{"compound": "Pt4Ni3Sn(100) surface", "space_group": "I4/mmm", "system": "film 3.9 angstroms in thickness", "method": "AM05", "vacuum work function [eV]": 4.92}